First-principles data

RPBE//r2SCAN+rVV10 predicts that a neutral Sn atom on Ga's site in clean GaAs(001) beta2(2x4) (2.55 nm² cell) (remark: r2SCAN+rVV10 missed its lab check; the reference has a trapped carrier, so it depends on that one's depth) has a sixth-to-second-layer segregation energy for the fourfold site, negative if favorable of -0.43 eV, a segregation energy L6 → L2 (3-fold), negative = favourable of -0.72 eV and a layer-6-to-layer-4 segregation energy, negative values favour segregation of -0.31 eV.